First-principles data

monoclinic Mg2Cd3SeTe4 (Cm) was studied in SevenNet-l3i5 (machine-learned potential), where its VRH shear modulus G equals 12.37 GPa, its E_Hill equals 33.21 GPa, its Poisson's ratio ν_H in the Hill approximation equals 0.342, its polycrystalline longitudinal elastic wave velocity v_l equals 3.293 km/s, its speed of sound (shear waves, polycrystal) equals 1.615 km/s and its Debye temperature from elastic constants equals 166.5 K.
The neutral Si self-interstitial in tetragonal Mg2SnSiN4 (I-4) (cell size N_atoms = 32) was studied in PBEsol, where its max. displacement of host atoms equals 0.731 angstrom.
Within PBEsol, Zr2InC MAX phase (P63/mmc) is found to have a DOS within ~0.4 eV of E_F of 0.338 states/eV per atom.
The (010) face of orthorhombic TaNbP2 (tantalum niobium phosphide) (Imm2) (6.6 Å thick) was studied in PBE, where its work function Φ equals 4.9 eV.
trigonal In9Al2GaTe3Se9 (P31m) was studied in r2SCAN+D3(BJ)-ATM+SOC (remark: doubtful: it includes the strain energy of another functional's geometry), where its mixing enthalpy with respect to P3m1 In3GaTeSe3 and P3m1 In3AlTeSe3 equals -0.604 meV atom⁻¹.
Within HSEsol, rhombohedral Al2PAs(11-20) surface (R3m) (7.9 Å thick) is found to have an ionization potential (IP) of 6.0 eV.
Within PBE, a Cl atom occupying a Se lattice site in rhombohedral AgSnSe2 (silver tin selenide) (R-3m) (1 in every 14 substituted) is found to have an a-axis length of 4.094 angstrom, a lattice constant c of 19.70 angstrom, an average nearest-neighbor distance at the 6-coordinate dopant site of 2.985 angstrom and a relative change in mean atomic volume of 0.975 %.
A two-dimensional crystal of rhombohedral C (R-3m) (2-layer stack) was studied in rev-vdW-DF2 (remark: doubtful: the cells may differ in a second way, such as a distortion that only some of them made, so their differences needn't come from the stated change), where its average interlayer spacing equals 3.488 angstrom.
The (11-20) face of trigonal InAl2P3 (indium aluminum phosphide) (P3m1) (4.0 Å thick) was studied in r²SCAN, where its computed E_gap equals 2.5 eV.
NiAs-type TiS(10-10) surface (11.1 Å thick) was studied in PBE, where its work function Φ equals 3.9 eV.
Within MACE-MPA-0 (machine-learned potential), Ge substituting for P in B2NP (R3m) (1 in 7) is found to have a substitutional energy of 2.2 eV.
Within PBE, tetragonal γ-LiAlO2(001) surface (7.9 Å thick) is found to have a γ_surf of 1.6 J/m².
Within MACE-MPA-0 (machine-learned potential), tetragonal WMoN (tungsten molybdenum nitride) (I4_1md) is found to have an average volume per atom of 12 Å3/atom.
A two-dimensional crystal of monoclinic MoSSe (Cm) (4-layer stack) was studied in HSE06@PBE (remark: doubtful), where its conduction band minimum below the vacuum level equals 3.8 eV.
Within PBE, orthorhombic Mo2AsP(010) surface (Pmc2_1) (6.4 Å thick) is found to have an average nearest-neighbor distance ⟨d_NN⟩ of 2.394 angstrom, a slab thickness between the outermost nuclei of 5.087 angstrom and a minimum interatomic distance of 2.347 angstrom.
Within PBE, trigonal Cd2AsCl(11-20) surface (P3m1) (6.7 Å thick) is found to have a conduction band minimum below the vacuum level of 4.2 eV.
orthorhombic PtNiGeSi(100) surface (Pmn2_1) (7.0 Å thick) was studied in PBEsol, where its work function Φ equals 4.8 eV.
hcp Ag(11-20) surface (P6_3/mmc) (8.8 Å thick) was studied in WC (remark: doubtful), where its DOS within ~0.2 eV of E_F equals 0.206 states/eV per atom.
Within PBE, hexagonal BaPbV2Se6 (barium lead vanadium selenide) (P-6m2) is found to have an average volume per atom of 25 Å3/atom.
Within r²SCAN, monoclinic Au2As3 (gold arsenide) (C2/m) is found to have an average volume per atom of 22 Å3/atom.
Within LDA, an As atom occupying a S lattice site in a sheet of TlGaSSe (11.1% As-doped) (remark: doubtful) is found to have a work function Φ of 5.6 eV.
Within PBE, the (110) face of tetragonal Ti2AgCu intermetallic (P4mm) (8.9 Å thick) (remark: doubtful: it includes the strain energy of another functional's geometry) is found to have a γ_surf of 1.7 J/m².
An O atom occupying a N lattice site (next to 3 Mo and 3 Nb) in trigonal NbMo3C2N2 (P3m1) (1-in-8 doping, with +1.2% equibiaxial strain parallel to (0001)) was studied in PBE, where its a-axis length equals 2.945 angstrom, its lattice constant c equals 11.42 angstrom, its average nearest-neighbor distance at the 6-coordinate dopant site equals 2.274 angstrom and its relative change in mean atomic volume equals 0.189 %.
A neutral Ta-site vacancy in hexagonal TiTaSi2 (titanium tantalum silicide) (P-6m2) (cell size N_atoms = 36) was studied in r2SCAN+D3(BJ), where its DOS within ~0.4 eV of E_F equals 0.481 states/eV per atom.